Calculated properties

formula	space group	functional	remark	result
ScY<sub>2</sub>AlN<sub>4</sub>	No. 10	TM	doubtful: the gap is so narrow that the bands may be inverted	hole mass (harmonic mean over directions) 0.354 m_e
LaLu2F3At6	Cm	r2SCAN+D3(BJ)	-	hole mass (harmonic mean over directions) 0.469 m_e
RbLiTlSb	R3m	WC	-	hole mass (harmonic mean over directions) 0.388 m_e
VIn3O4Cl4	Fmm2	rev-vdW-DF2+U	doubtful	hole mass (harmonic mean over directions) 3.159 m_e
NaMgTlF<sub>4</sub>	No. 107	mBEEF	-	hole mass (harmonic mean over directions) 1.228 m_e
Li<sub>2</sub>MgGeSe<sub>2</sub>S<sub>2</sub>	No. 5	r²SCAN	doubtful	hole mass (harmonic mean over directions) 0.758 m_e
Ca<sub>2</sub>TlInBr<sub>5</sub>Cl	No. 1	r²SCAN	doubtful	hole mass (harmonic mean over directions) 2.828 m_e
In<sub>3</sub>Al<sub>2</sub>As<sub>5</sub>	No. 44	DFT-LDA	doubtful: the gap is so narrow that the bands may be inverted	hole mass (harmonic mean over directions) 0.057 m_e
CsKAuP	P21/m	AK13	doubtful	hole mass (harmonic mean over directions) 2.774 m_e
Pt3S5O	R3	rVV10	-	hole mass (harmonic mean over directions) 0.704 m_e; shear modulus (Hill average) 35.70 GPa; Young's modulus (Hill average) 88.04 GPa; highest zone-centre vibration of the computed cell 388.9 cm⁻¹; energy of mixing from PtO2 and PtS2 in the P-3m1 structure 27.77 meV/atom; Poisson's ratio (Hill average) 0.233
Li<sub>4</sub>Mg<sub>2</sub>Cd<sub>2</sub>BiSb<sub>3</sub>	No. 42	r²SCAN	-	hole mass (harmonic mean over directions) 0.181 m_e; highest zone-centre vibration of the computed cell 318.3 cm⁻¹; energy of mixing from Li2MgCdBi2 and Li2MgCdSb2 in the P-4m2 structure 1.375 meV/atom
Ca2CdSe2F2	P-4m2	GGA-PBEsol	doubtful	hole mass (harmonic mean over directions) 0.907 m_e
GaPOS<sub>3</sub>	No. 1	TASK	doubtful	hole mass (harmonic mean over directions) 1.667 m_e
SrSnF6	R-3	SOGGA11	doubtful	hole mass (harmonic mean over directions) 4.628 m_e; elastic constant C11 22.70 GPa; elastic constant C12 42.35 GPa; elastic constant C13 29.74 GPa; elastic constant C33 66.56 GPa
Lu<sub>2</sub>InGaN<sub>4</sub>	No. 38	DFT-LDA	doubtful	hole mass (harmonic mean over directions) 1.138 m_e
GaSbSe<sub>4</sub>	No. 112	DFT-LDA	doubtful: it relaxed to a cell whose proportions differ from the given one's by over 8%	hole mass (harmonic mean over directions) 0.452 m_e
LaFI2	P63/mmc	r2SCAN+D3(BJ)	-	hole mass (harmonic mean over directions) 0.797 m_e
Cs<sub>2</sub>CdGeCl<sub>6</sub>	No. 225	WC	-	hole mass (harmonic mean over directions) 0.590 m_e
CdHgZn<sub>2</sub>S<sub>4</sub>	No. 111	GLLB-SC	-	hole mass (harmonic mean over directions) 0.344 m_e
Cd<sub>2</sub>GeS<sub>4</sub>	No. 121	r²SCAN	-	hole mass (harmonic mean over directions) 0.865 m_e
LiAuF4	I4/mcm	r²SCAN	-	hole mass (harmonic mean over directions) 1.972 m_e
SnZnS<sub>2</sub>	No. 160	rev-vdW-DF2	-	hole mass (harmonic mean over directions) 0.560 m_e; shear modulus (Hill average) 15.47 GPa; Young's modulus (Hill average) 39.08 GPa; elastic constant C11 83.80 GPa; elastic constant C12 29.54 GPa
CdAlAsTe	No. 160	PBEsol+D3(BJ)	doubtful: the gap is so narrow that the bands may be inverted	hole mass (harmonic mean over directions) 0.124 m_e
CsKSeF6	P312	GGA-PBEsol	doubtful	hole mass (harmonic mean over directions) 4.389 m_e